| formula | case | method | remark | result |
|---|---|---|---|---|
| gallium mononitride (GaN) | nearest-neighbor Fe_Ga–In_Ga pair, total magnetization (μB): 4 for q = +1, 5 for q = 0 | hybrid DFT (HSE06) | - | mass-weighted displacement ΔQ between the charge states (+1/0) 1.03 amu^½ Å; largest displacement of an atom between the charge states (+1/0) 0.08 Å |
| rutile (titanium(IV) oxide) | Ru_Ti, spin state with total moment 3 μB for defect charge +1 and 2 μB for defect charge 0, metastable form of the defect at charge +1 | DD-r2SCAN | depends on the cell's size; the host also self-traps holes; such values missed their lab check | vertical emission energy if radiative (hole capture at charge 0) 0.88 eV; vertical photoionization energy (hole release from charge +1) 2.55 eV |
| In-Ga-Zn oxide (amorphous, 3:2:1 metal atomic ratio) | In atom (with a share of the trapped electrons; neighbours O at 2.11, 2.13, 2.14, 2.16 and 2.46 Å; nearest metal In at 2.96 Å; 2.21 Å from the defect) at an O vacancy with one H 2.0 Å away (charge -1; as H on metal; the missing O was bonded to 3 In and 1 Ga; the metals nearest to the vacant site are Ga at 1.8 Å, In at 1.8 Å, In at 2.2 Å, In at 2.4 Å and Ga at 3.8 Å) | HSE06 on r2SCAN geometries | such values missed their lab check, which had only other elements; a learned potential made the glass; it may ionize in a larger cell; metals trap two of the electrons, and in HSE06 such forms are almost never as stable as charge +1 | quadrupole coupling C_Q of ¹¹⁵In 159 MHz; field-gradient asymmetry η 0.74 |
| clean (110) surface of tantalum | Si atom (in C6H18N3Si; bonded to 3 N, and to Ta of the surface) of reacted SiH(NMe2)3 (split into C6H18N3Si (on Ta) and H (on Ta)), at a coverage of 0.81/nm² | r2SCAN ΔSCF on r2SCAN+rVV10 geometries | not checked against measurements; other products may be lower | core-level Si 2p3/2 binding-energy shift (relative to Si bonded to H and 3 N in gaseous SiH(NMe2)3, after adding the adsorbate-free surface's work function) -0.61 eV; initial-state part of the Si 2p3/2 shift (relative to Si bonded to H and 3 N in gaseous SiH(NMe2)3, after adding the adsorbate-free surface's work function) 2.14 eV; final-state (screening) part of the Si 2p3/2 shift (relative to Si bonded to H and 3 N in gaseous SiH(NMe2)3, after adding the adsorbate-free surface's work function) -2.75 eV |